crystal  symmetry  functional  remark  maximum zone-center phonon frequency (no LO-TO splitting) [1/cm]
TaVWSi6  I4mm, No. 107  MACE-MPA-0 (machine-learned potential)  without LO-TO splitting  391